First-principles data

Compound & Case & Method & Atomic-sphere magnetic moment of the H at t = 1.57 fs [μ_B] & Atomic-sphere magnetic moment of the H at t = 3.53 fs [μ_B] & Atomic-sphere magnetic moment of the H at t = 6.69 fs [μ_B] & Atomic-sphere magnetic moment of the H at t = 11.82 fs [μ_B] & Atomic-sphere magnetic moment of the H at t = 17.66 fs [μ_B] \\
\hline
hydroxylated (001) surface of monoclinic HfO2 with 7.6 bridging OH per nm² & recoil ejection of H from the surface, 6.641 eV primary knock-on atom H in the topmost position, 1 H–O bond to the slab, directed along the normal toward vacuum, 1.06 nm² cell, 0 K, one simulation & r2SCAN molecular dynamics & 0.00 & 0.00 & 0.29 & 0.37 & 0.38 \\